## Ga dangling bond (backed by two As and one O) with added F near the interface of Al2O3 on cation-terminated In0.5Ga0.5As(001), 0.3 Å deep in In₀.₅Ga₀.₅As, measured from interface 2, its cation-terminated (001) bottom face adjoining Al₂O₃
HSE06 hybrid DFT results
remark: one site in one model; shallow levels aren't counted; a lower structure may be missing; the passivant also bonds to other atoms
lowest-energy charge state over the entire In₀.₅Ga₀.₅As bandgap: 0.00 e